* Al2CS in R3m, (11-20) surface, 10.4 Å film: HSE06@PBE calculated min. direct gap 1.822 eV
* InAl2P2As(100) slab in Imm2, film 6.0 angstroms in thickness: GGA-PBEsol ionization potential (IP) 5.41 eV
* C in R-3m, two-dimensional (2D) nanosheet, 2-layer slab: DFT-LDA (remark: without LO-TO splitting) top zone-centre optical mode 1618 cm-1
* Cu2Mn2AsSb in P4mm: GGA-PBEsol (remark: not the ground state) DOS near EF (about ±0.4 eV) 0.616 states/eV per atom, spin polarization near EF -35.17 %, largest atomic spin magnetic moment 3.530 Bohr magnetons
* Na2Al2SiGe in P4mm, Zr_Na (next to 4 Al, 4 Ge, 4 Na and 1 Si), 1 out of 8: DFT-LDA DOS near EF (about ±0.4 eV) 0.309 states/eV per atom
* In2SiGeO7 in Cm: GGA-PBE (remark: doubtful: it includes the strain energy of another functional's geometry) formation energy from the elements -1.87 eV per atom
* WMoSSe3 in Cm, W_Mo^{0} (next to 3 S and 3 Se), 24-atom supercell, referenced to the pure elements: MACE-MPA-0+D3(BJ) (machine-learned potential) E_form 0.19 eV
* SiO2, (0001) film, about 7 Å thick: rSCAN ionization potential (IP) 8.93 eV